{"formula": "AgIn2AsTe2", "sg": "I-4m2", "case": "(116) surface, ending in AgIn2AsTe2 over AgIn2AsTe2", "xc": "r²SCAN+rVV10", "isotropic part of the surface stress tensor (positive for tension) [N/m]": 0.6}
{"formula": "Heusler Co₂TiAl", "sg": "Fm-3m", "case": "(100)-oriented surface, terminated by a half-occupied layer of Co over TiAl", "xc": "r2SCAN", "isotropic part of the surface stress tensor (positive for tension) [N/m]": 2.9}
{"formula": "alpha-mercuric iodide", "sg": "P4₂/nmc", "case": "(114)-oriented surface, terminated by I over Hg", "xc": "r²SCAN+rVV10", "isotropic part of the surface stress tensor (positive for tension) [N/m]": 0.0}
{"formula": "monoclinic CsCu₂Sc₃Te₆", "sg": "C2/m", "case": "(710)-oriented surface, terminated by CuTe over CsSc₃Te₄", "xc": "r²SCAN+rVV10", "isotropic part of the surface stress tensor (positive for tension) [N/m]": 0.0}
{"formula": "maslovite (BiPtTe)", "case": "(110)-oriented surface, terminated by Bi over BiPt₂Te", "xc": "r²SCAN+rVV10", "isotropic part of the surface stress tensor (positive for tension) [N/m]": 1.0}
{"formula": "HfRh4Zn2Ga", "sg": "P4/mmm", "case": "(101) surface, ending in half a plane of Zn over Rh", "xc": "r2SCAN", "isotropic part of the surface stress tensor (positive for tension) [N/m]": 1.5}
{"formula": "ErHg3", "sg": "P63/mmc", "case": "(0001) surface, ending in ErHg3 over ErHg3", "xc": "r2SCAN", "isotropic part of the surface stress tensor (positive for tension) [N/m]": 2.0}
{"formula": "antiperovskite Mn₃SnN", "sg": "Pm-3m", "case": "(110)-oriented surface, terminated by a half-occupied layer of Mn over MnSnN", "xc": "r2SCAN", "isotropic part of the surface stress tensor (positive for tension) [N/m]": 1.1}
{"formula": "tetragonal Tb₂Cu₂In", "sg": "P4/mbm", "case": "(110)-oriented surface, terminated by a half-occupied layer of In over Tb", "xc": "r2SCAN", "isotropic part of the surface stress tensor (positive for tension) [N/m]": 0.6}
{"formula": "orthorhombic Sc₂RhCuGa₄", "sg": "Amm2", "case": "(100)-oriented surface, terminated by a half-occupied layer of ScCu over Ga", "xc": "r2SCAN", "isotropic part of the surface stress tensor (positive for tension) [N/m]": 1.2}
{"formula": "monoclinic CsNS₂O₄F₂ (cesium bis(fluorosulfonyl)imide)", "sg": "P2₁/c", "case": "(001)-oriented surface, terminated by F over O", "xc": "r2SCAN", "isotropic part of the surface stress tensor (positive for tension) [N/m]": 0.1}
{"formula": "orthorhombic LaPt", "sg": "Cmcm", "case": "(110)-oriented surface, terminated by La over Pt", "xc": "r2SCAN", "isotropic part of the surface stress tensor (positive for tension) [N/m]": 1.3}